Calculated properties

PBEsol on HSE06 geometries run on hexagonal La2O3 in P-3m1, Zn on La's site, charge 0, spin 1/2, about Cs symmetry, nucleus: La with 7 O at 2.34 to 2.79 Å, 2.75 Å from the atom with the most spin, mean of 2 alike (remark: a lower, rearranged state exists; the isotropic part lacks core polarization) finished: isotropic HFCC for lanthanum-139 = -13.3 MHz, axial component T of the ¹³⁹La A-tensor (A∥ = a_iso + 2T) = -0.81 MHz